DFT results

Compound & Symmetry & System & Method & Remark & Result \\
\hline
cubic BaFeO3 & Pm-3m & Cs substituting for Ba, 1 in 8 & r2SCAN & - & lattice constant a 3.941 Å; mean distance from the doped site to its 12 nearest neighbours 2.854 Å; change in volume per atom 0.156 % \\
ordered Mg$_{0.5}$Cd$_{0.5}$B$_{2}$ & #47 & - & HSE06 & - & density of states within about 0.4 eV of the Fermi level 0.155 states/eV per atom \\
Nb3CN2 & P-6m2 & neutral C vacancy, 48-atom cell & HISS & - & density of states within about 0.4 eV of the Fermi level 0.291 states/eV per atom \\
CrIr$_{4}$(001) surface & #87 & 5.7 Å thick layer & r2SCAN & - & work function 5.19 eV \\
BrCd$_{2}$Cl$_{3}$F$_{2}$K$_{2}$ & #6 & - & HSE06 & - & mean distance from Cl to its 2 nearest neighbours 2.675 Å; mean distance from Br to its 2 nearest neighbours 2.787 Å \\
Mg$_{2}$Pd$_{3}$Zr$_{3}$ & #193 & neutral Pd vacancy, supercell size: 32 atoms, reference: pure elements & LDA & doubtful: it includes the strain energy of another functional's geometry & defect formation energy 2.84 eV \\
ordered chalcopyrite zinc tin phosphide & - & Mg on the Zn site, substituted fraction x = 1/8 & r2SCAN & - & lattice constant a 5.677 Å; lattice constant c 11.35 Å; mean distance from the doped site to its 4 nearest neighbours 2.496 Å; change in volume per atom 1.276 % \\
Se$_{6}$Sn$_{2}$Zr & - & freestanding sheet & TM & - & ionization potential 6.21 eV \\